| Crystal | Symmetry | Theory | Theoretical band gap [eV] |
|---|---|---|---|
| Ba2BiSb | Amm2 | HSE06 | 0.00 |
| Al$_{3}$Cs$_{2}$CuF$_{12}$ | R-3m | r2SCAN | 1.83 |
| Rb$_{2}$S$_{6}$Sc$_{2}$Ti | C2/m | HSE06 | 1.96 |
| AsBi$_{2}$Se | P2/c | HSE06 | 0.00 |